Simulation summary

[r2SCAN+rVV10//rev-vdW-DF2] reaction AlCpI2* → AlCpI* + I* on Al/Sc-terminated Al3Sc(111) (remark: this method puts whole depositions too far uphill): reaction energy (each species adsorbed separately) = -0.15 eV
[rev-vdW-DF2] the reaction RhCl(PF3)2* + AlI3* → Rh(PF3)2* + AlClI3* on Al/Rh-terminated RhAl(110) (remark: this method puts whole depositions too far uphill): reaction energy (each species adsorbed separately) = -0.46 eV